Computed values

amorphous Si3N4 with areal densities of 4.3 × 10¹⁴ NH2/cm² and 4.3 × 10¹⁴ NH/cm², C atom (bonded to H and 2 C; one of 3 alike) of intact adsorbed pyridine, θ = 0.86 nm⁻² / PBEsol ΔSCF on r2SCAN+rVV10 geometries (remark: its lab check passed, but had no case like this; one small patch, and a learned potential made the glass; the surface is metastable, as it has a lower form; less sure, as electrons probably drifted into a level that the hole pulls down) / C 1s BE (vs. E_vac of the adsorbate-free surface, one-point calibration to experiment) 289.75 eV
amorphous SiO2 with 4.1 OH per nm², C atom (in C8H11O2Si; bonded to H and 2 C; one of 5 alike) of the adsorbed product of the step O-H* + SiPh(OMe)3 → O-SiPh(OMe)2* + MeOH, coverage 0.69 per nm² / r2SCAN ΔSCF on r2SCAN+rVV10 geometries (remark: its lab check passed, but had no case like this; one small patch, and a learned potential made the glass; the surface is metastable, as it has a lower form; the product may have lower forms) / C 1s BE (vs. E_vac of the adsorbate-free surface, one-point calibration to experiment) 289.80 eV
clean (0001) surface of ruthenium, C atom (in C2H5Zn; bonded to 3 H and C) of the adsorbed product of the step ZnEt2 → ZnEt* + Et*, θ = 0.99 nm⁻² / r2SCAN ΔSCF on r2SCAN+rVV10 geometries (remark: its lab check passed, but had no case like this; the product may have lower forms; a charge-transfer final state, so the main line may lie higher) / C 1s core-electron binding energy (CEBE) from EF on a scale anchored to one measured line 284.11 eV
half-monolayer (2×1) phase of O in triply coordinated sites on Mo(110), C atom (in C3H7Cl2Si; bonded to 2 H, C and Si) of reacted Si(nPr)Cl3 (split into C3H7Cl2Si (on O) and Cl (on Mo)), θ = 0.89 nm⁻² / RPBE ΔSCF on r2SCAN+rVV10 geometries (remark: its lab check passed, but had no case like this; other products may be lower) / C 1s core-electron binding energy (CEBE) from EF on a scale anchored to one measured line 284.56 eV
Ir(111) slab with a p(2×2) array of O adatoms in threefold fcc positions (¼ monolayer), C atom (in C4H10AlO; bonded to H, O and 2 C) of reacted AlMe2(OiPr) (split into C4H10AlO (on Ir and O) and CH3 (on O)), θ = 0.98 nm⁻² / PBEsol ΔSCF on r2SCAN+rVV10 geometries (remark: its lab check passed, but had no case like this; other products may be lower) / C 1s core-electron binding energy (CEBE) from EF on a scale anchored to one measured line 285.95 eV
a-HfO2 (6.7 OH/nm²), C atom (bonded to 3 H and C) of intact adsorbed EtCOOH, θ = 0.84 nm⁻² / HSE06 ΔSCF on r2SCAN+rVV10 geometries (remark: its lab check passed, but had no case like this; one small patch, and a learned potential made the glass) / C 1s BE (vs. E_vac of the adsorbate-free surface, one-point calibration to experiment) 290.23 eV
F/Si(100)-(2×1) (1 ML, one F per dimer atom), C atom (in C3H9Si; bonded to 3 H and Si; one of 3 alike) of reacted SiHMe3 (split into C3H9FSi (with F from the slab, with no bond to the surface) and H (on Si)), θ = 0.85 nm⁻² / PBEsol ΔSCF on r2SCAN+rVV10 geometries (remark: its lab check passed, but had no case like this; other products may be lower) / C 1s BE (vs. E_vac of the adsorbate-free surface, one-point calibration to experiment) 290.02 eV
surface-hydroxylated (0001) α-Al2O3 (areal density of bridging OH = 15.3 nm⁻²), C atom (bonded to H, O and 2 C; C-O 1.41 Å, C-C 1.52 Å) of intact adsorbed Ti(OiPr)4, θ = 0.73 nm⁻² / r2SCAN ΔSCF on r2SCAN+rVV10 geometries (remark: its lab check passed, but had no case like this) / C 1s BE (vs. E_vac of the adsorbate-free surface, one-point calibration to experiment) 291.58 eV
bare TiN(100) surface, C atom (bonded to H and 2 C, and to Ti of the surface; one of 2 alike) of intact adsorbed thiophene, θ = 0.86 nm⁻² / r2SCAN ΔSCF on r2SCAN+rVV10 geometries (remark: its lab check passed, but had no case like this) / C 1s core-electron binding energy (CEBE) from EF on a scale anchored to one measured line 284.61 eV